Computed values

h-ScN [P63/mmc] | HSE | calculated minimum vertical band gap: 2.288 eV [experimental value: ScN (rock-salt, Fm-3m): smallest direct gap = 2.1 eV]